Computed values

We ran r2SCAN + T-matrix and Boltzmann transport on substitutional As on the Al site in zinc-blende AlP (F-43m, No. 216) (charge state +2, free-carrier scattering neglected) (remark: this method missed its lab check on dopants that give free carriers; the defect's scattering is probably a little low) and found that its concentration of defects at which the phonon thermal conductivity at 300 K falls by 10% is 1e+19 cm⁻³ and its concentration of defects at which the phonon thermal conductivity at 300 K falls by 50% is 1.3e+20 cm⁻³.
When the reaction Hacac → C5H7O2* + H* (by C-H scission; Hacac = acetylacetone (enol)) on Cu(111) (clean surface) (slab cell with a surface area of 0.88 nm²) is calculated with r2SCAN+rVV10 (remark: this method missed its lab check on barriers), the activation energy from the adsorbed state is 0.88 eV and the energy of the transition state with respect to the separated reactants is 0.07 eV.
We ran PBEsol ΔSCF on r2SCAN+rVV10 geometries on an F atom (bonded to Hf, and to Hf of the surface; one of 2 alike) of intact adsorbed HfF4 on surface-hydroxylated m-HfO2(-111) (2.3 OH_t and 2.3 OH_br per nm²) (θ = 0.76 nm⁻²) (remark: not checked against measurements) and found that its F 1s binding energy shift relative to F bonded to Hf in gas-phase HfF4 is -2.12 eV.
When gaseous RhOCl (name: chlorooxorhodium) is calculated with binary-encounter-Bethe (BEB) theory on Hartree-Fock orbitals with an ωB97M-V threshold (remark: not checked against measurements; its ionization threshold is unsure; Hartree-Fock's electronic state may differ from DFT's), the total ionisation cross section σ_ion for 100 eV electrons is 9.09 Å², the total ionisation cross section σ_ion for 200 eV electrons is 7.53 Å², the total ionisation cross section σ_ion for 500 eV electrons is 4.60 Å² and the total ionisation cross section σ_ion for 1000 eV electrons is 2.84 Å².
We ran HSE06 on r2SCAN geometries on an In atom (neighbours O at 2.12, 2.15, 2.17 and 2.27 Å; nearest metal Zn at 3.16 Å; 1.84 Å from the defect) with the most spin in its sphere at an O vacancy (charge +1; the missing O was bonded to 1 In and 2 Zn; nearest metals Zn at 1.8 Å, In at 1.8 Å, Zn at 1.9 Å, Ga at 3.5 Å and Ga at 3.7 Å) in amorphous In-Ga-Zn oxide (In:Ga:Zn = 1:2:1) (remark: a learned potential made the glass; this form is never the stable one in HSE06) and found that its local s spin magnetization inside the PAW sphere is 0.157 electrons, its p component of the local spin magnetization in the PAW sphere is 0.068 electrons and its d spin density integrated over the atom's PAW sphere is 0.008 electrons.
We ran rev-vdW-DF2 on SiH4 adsorbate on the W-terminated face of bare WC(0001) (coverage 1.14 per nm², reacted: split into SiH3 (on W) and H (on W), 1 Si-H bond opened) (remark: the same calculation in r2SCAN+rVV10 missed its lab check; other products may be lower) and found that its E_ads for reactive adsorption from the gas phase (negative if exothermic) is -3.35 eV.
When Mg-doped wurtzite ZnO with Mg on 16.7% of cation sites ((0001) film, εxx = εyy = -1%, single SQS cell (Zn40Mg8O48), single ferroelectric domain) is calculated with DFT-LDA (remark: not checked against measurements), the piezoelectric modulus e33 is 1.24 C/m2, the piezoelectric modulus e31 is -0.74 C/m2, the piezoelectric modulus e15 is -0.56 C/m2 and the substrate-clamped piezoelectric coefficient (e31,f) is -1.36 C/m2.
When Be-doped wurtzite ZnO with Be on 8.33% of cation sites (film orientation (0001), -3% biaxial strain, Zn44Be4O48 simulation cell, one quasi-random structure) is calculated with r2SCAN meta-GGA (remark: not checked against measurements), the ε⊥(0) relative to c at fixed strain is 8.28 and the κ33 (static, fixed strain) is 9.01.
We ran PBE0-D3(BJ)//ωB97X-D3(BJ) on gaseous BiH3 (name: bismuth trihydride) (remark: not checked against measurements) and found that its vertical ionisation energy (VIE) is 9.84 eV and its adiabatic ionisation energy to the rearranged cation is 8.39 eV.
We ran scalar-relativistic MP2 on the Zr–Sn pair (neutral atoms, isolated) (unrestricted formalism, lowest electronic state obtained) (remark: less sure, as one determinant describes the pair poorly; unlike r2SCAN's) and found that its number of spin-up minus spin-down electrons with the atoms 0.45 Å apart is 2.
When a single Ru adatom on a single pseudomorphic layer of Ag on W(110) is calculated with transition-state theory on RPBE with r2SCAN+rVV10's prefactor (remark: not checked against measurements; the clean slab's structure differs between functionals; the added element's arrangement is assumed), the adatom hop rate per path along the easy diffusion direction at 25 °C is 2.8e+08 s⁻¹, the adatom hop rate per path along the easy diffusion direction at 100 °C is 1.7e+09 s⁻¹, the adatom hop rate per path along the easy diffusion direction at 250 °C is 1.3e+10 s⁻¹ and the adatom hop rate per path along the easy diffusion direction at 400 °C is 4.2e+10 s⁻¹.
When a neutral vacant W site in trigonal W2C (P-31m, No. 162) is calculated with optB86b-vdW on r2SCAN geometries (remark: not checked against measurements), the defect formation energy with the W chemical potential set to bulk W is 1.73 eV.
We ran PBE0-D3(BJ)/SMD//B3LYP-D4 with no outer waters on the aqueous conversion of [Ga(NO2)(H2O)5]²⁺ (octahedral, singlet, ligand bound by 1 O) to [Ga(NO2)(H2O)5]²⁺ (octahedral, singlet, ligand bound by 1 N) (ligand, in any protonation state: nitrite) (remark: not checked against measurements) and found that its ΔG°(25 °C) is 12.0 kJ/mol.
When a substitutional B atom complexed with H at an interstitial site in cubic C (Fd-3m, No. 227) (ground-state structure at each charge state q) is calculated with DD-r2SCAN (remark: the pair may not be bound), the charge-state transition level (0/-) referenced to the VBM is 4.29 eV, the linear pressure coefficient of ε(0/-1) − E_VBM is 15 meV/GPa and the pressure coefficient of the depth of the (0/-1) charge transition level below the conduction band edge is -9 meV/GPa.
When Sn-doped 4H-SiC (P6₃mc, 3.0×10²¹ cm⁻³, 6.25% of Si sites substituted) (neutral impurity under periodic boundary conditions, hexagonal-layer site surrounded by 4 C, site-symmetry group 3m, cell held at the undoped r2SCAN lattice, without spin-orbit coupling) is calculated with LAK on r2SCAN geometries (remark: not checked against measurements; another form is close in energy, and other methods may prefer it), the root-mean-square matrix element for electron scattering by dopants, multiplied by the cell volume, at wavevector transfer 1.18 Å⁻¹ and 0.00 eV from the band edge is 19 eV Å³.
We ran LAK on r2SCAN geometries on an O atom (bonded to 2 In and 1 Ga; 3.59 Å from the defect) at interstitial H (charge +1; as a hydroxyl; nearest metals Ga at 2.4 Å, Zn at 2.6 Å, In at 2.7 Å, Ga at 2.8 Å and In at 2.9 Å) in amorphous indium gallium zinc oxide with an atomic ratio of In:Ga:Zn = 2:2:1 (remark: such values missed their lab check; a learned potential made the glass) and found that its nuclear quadrupole coupling constant C_Q of ¹⁷O is 4.61 MHz.
We ran transition-state theory on optB88-vdW//r2SCAN+rVV10 (no better than guessing on published processes) on the initial uptake of TiCl4 after the inhibitor bis(dimethylamino)dimethylsilane (100 Pa; a layer with a one-molecule gap in each cell wherever it stays) on bare TiN(100) versus amorphous SiO2 with 4.1 OH per nm² (precursor at 10 Pa) (remark: r2SCAN+rVV10 missed its lab check on sticking probabilities; first steps on ideal surfaces, not a film's selectivity; one patch of a glass that a learned potential made; the slab has a lower form; this approach missed its lab check on selectivity; uptake on SiO2 may be too high; uptake on TiN(100) may be too high) and found that its log₁₀ of the uptake-rate ratio of TiN(100) to SiO2 at 150 °C is 3.3, its log₁₀ of the uptake-rate ratio of TiN(100) to SiO2 at 250 °C is 3.5 and its log₁₀ of the uptake-rate ratio of TiN(100) to SiO2 at 350 °C is 3.5.
We ran r2SCAN+rVV10 on the reaction Si-H + CH3OH → Si-OCH3 + H2 of one molecule with one Si-H bond in Si44N62H26 supercell representing amorphous SiN:H with 20 at% H (at one 1.47 Å bond picked as typical, with the attacked Si bonded to H at 1.47, N at 1.70, N at 1.73 and N at 1.78 Å, and the leaving H to 1 Si, with the molecule beside it, before it reacts) (remark: the glass is a bond-switching model) and found that its Si···H separation of the attacked centre and the leaving atom is 1.47 Å, its distance of the molecule's oxygen atom from the attacked silicon atom is 3.83 Å, its internuclear distance r from the transferred H to the O of the attacking molecule is 0.98 Å and its H···H separation (leaving atom to transferred atom) is 2.89 Å.
We ran RPBE//rev-vdW-DF2 on the reaction Al(N(CH3)2)2(Cp)* → Al(N(CH3)2)(Cp)* + N(CH3)2* on Al-terminated θ-CuAl2(001) (remark: this method puts whole depositions too far uphill) and found that its ΔE of reaction with adsorbates at infinite separation is -0.08 eV.
When an O atom (bonded to 5 In; to 4 In without the defect; 3.41 Å from the defect) at interstitial H (charge +1; as a hydroxyl; nearest metals In at 2.5 Å, In at 2.6 Å, In at 2.7 Å, In at 2.7 Å and In at 2.7 Å) in glassy In2O3 is calculated with r2SCAN meta-GGA (remark: such values missed their lab check; a learned potential made the glass), the nuclear quadrupole coupling constant C_Q of ¹⁷O is 2.57 MHz and the quadrupolar asymmetry is 0.63.
When the gas-phase dissociative electron attachment e⁻ + Ta(NtBu)(NMe2)2 → Ta(NtBu)(NMe2)⁻ + NMe2 is calculated with ωB97M-V//ωB97X-D3(BJ) (remark: not checked against measurements), the thermochemical threshold at 0 K is 3.26 eV.
We ran r2SCAN meta-GGA on substitutional Li on the Ga site in GaN (overall spin moment 3 μB when the defect charge is +1, 2 μB when it is 0) (remark: the same atoms are lower as another defect; the spin is unsure; one charge would lose its carrier to a band; from an extrapolated curve; such values missed their lab check) and found that its structural relaxation energy of the q = +1 state from the atomic positions of the q = 0 state is 0.19 eV and its electron–phonon coupling strength (Huang–Rhys factor) in charge state +1, from the geometry of charge state 0 is 3.3.
We ran HSE06 hybrid DFT on Zn on Al's site in α-Al2O3 (R-3c) (in its lowest form at each charge) (remark: the supercell may bias an open shell's anisotropy; it may have changed its form; not checked against measurements) and found that its thermodynamic transition level ε(+1/0) relative to the valence band maximum at a hydrostatic volumetric strain of +1.5% is 0.557 eV, its (+1/0) charge transition level above the VBM at +2% biaxial strain in the (001) plane is 0.449 eV and its defect level E(+1/0) − Ev in the most stable orientation, uniaxially stressed along [100] to +1% strain is 0.537 eV.
We ran r2SCAN+rVV10 on a C atom (in C6H15O3Si; bonded to 2 H, O and C; one of 3 alike) of the adsorbed product of the step N-H* + Si(OEt)4 → N-Si(OEt)3* + EtOH on β-Si3N4(0001) with 6.0 NH2 and 6.0 NH per nm² (coverage 0.67 per nm²) (remark: the product may have lower forms) and found that its min. C-H bond distance is 1.09 Å, its maximum bond distance r_max(C–H) is 1.10 Å, its carbon–oxygen bond length is 1.42 Å, its length of the C–C bond is 1.52 Å and its height relative to the topmost heavy atom of the surface before adsorption is 2.5 Å.